Calculated properties

Compound, Space group, Case, expt., Functional, Remark, Compression modulus [GPa]
fcc scandium(II) hydride, -, -, bulk modulus = 114 GPa, DFT-PBEsol, -, 103
fluorite-type tin(IV) oxide, Fm-3m, -, "SnO2 (cassiterite (rutile structure), P42/mnm): bulk modulus = 212.3 GPa (298 K, adiabatic)", DFT (LDA), doubtful, 226
Cs2F6NaSc, Fm-3m, -, -, CHGNet 0.3.0 (machine-learned potential), -, 28
TiN (titanium(III) nitride), Fm-3m, on the lattice of HfN, "unstrained TiN (cubic, Fm-3m): bulk modulus = 325 GPa", rSCAN, -, 114
AlBHf6Sb, P-6, -, -, PET-OMat-S (machine-learned potential), -, 121
N6NbTa5, Cm, -, -, PET-OMat-S (machine-learned potential), -, 307
Rh, Fm-3m, -, bulk modulus = 271 GPa (fcc), GFN1-xTB (tight binding), -, 192
CdPbSiTe4, R3m, -, -, SevenNet-l3i5 (machine-learned potential), -, 36